Simulation summary

crystal	symmetry	method	g(EF) [per eV per atom]
tetragonal In4 Rh5 Sc1	#123	r2SCAN	0.50
Ba4GeI3	P2/c	r2SCAN+rVV10	0.35
tetragonal Cr1 V1 W2	#123	r2SCAN	0.45
L21 TmPd2In	-	r2SCAN	0.45